Simulation summary

compound	space group	method	result
Bi₂Co₂O₇	Fd-3m	r2SCAN+U	minimum cobalt–oxygen bond distance d_min 1.92 angstrom; minimum bismuth–oxygen bond distance d_min 2.15 angstrom
Hf₂ZrO	Cc	DFT-r2SCAN	minimum hafnium–oxygen bond distance d_min 2.24 angstrom; minimum zirconium–oxygen bond distance d_min 2.27 angstrom
Mg₅PdAu₂Sn₂	P4/mbm	DFT-r2SCAN	minimum magnesium–gold bond distance d_min 2.71 angstrom; minimum magnesium–palladium bond distance d_min 2.73 angstrom; minimum gold–tin bond distance d_min 2.86 angstrom
La3Ru4Ga4	I-43m	DFT-r2SCAN	minimum ruthenium–gallium bond distance d_min 2.44 angstrom; minimum lanthanum–gallium bond distance d_min 3.16 angstrom
SrInIO6	P-31c	DFT-r2SCAN	minimum iodine–oxygen bond distance d_min 1.89 angstrom; minimum indium–oxygen bond distance d_min 2.17 angstrom; minimum strontium–oxygen bond distance d_min 2.54 angstrom
Zr₁₀Si₃Sb₃	P-62m	DFT-r2SCAN	first-neighbor distance r(Zr–Zr) 2.73 angstrom; minimum zirconium–silicon bond distance d_min 2.79 angstrom; minimum zirconium–antimony bond distance d_min 2.85 angstrom
CaLa₂PdO₆	P2₁/c	DFT-r2SCAN	minimum palladium–oxygen bond distance d_min 2.01 angstrom; minimum calcium–oxygen bond distance d_min 2.26 angstrom; minimum lanthanum–oxygen bond distance d_min 2.40 angstrom
LiYAsH	P4/nmm	DFT-r2SCAN	minimum yttrium–hydrogen bond distance d_min 2.31 angstrom; minimum lithium–arsenic bond distance d_min 2.57 angstrom
Bi₂Cu₂ScO₄S₂	I4/mmm	r2SCAN+rVV10	minimum bismuth–oxygen bond distance d_min 2.20 angstrom; minimum scandium–oxygen bond distance d_min 2.26 angstrom; minimum copper–sulfur bond distance d_min 2.33 angstrom
Co₂NiCuN	P4/mmm	DFT-r2SCAN	minimum cobalt–nitrogen bond distance d_min 1.86 angstrom; minimum nickel–nitrogen bond distance d_min 1.87 angstrom; minimum nickel–copper bond distance d_min 2.63 angstrom
Y₃Sn₇	Cmmm	DFT-r2SCAN	first-neighbor distance r(Sn–Sn) 2.97 angstrom; minimum yttrium–tin bond distance d_min 3.15 angstrom
BaAuAl₂Si	I4mm	DFT-r2SCAN	minimum gold–aluminum bond distance d_min 2.58 angstrom; minimum gold–silicon bond distance d_min 2.67 angstrom; minimum barium–silicon bond distance d_min 3.33 angstrom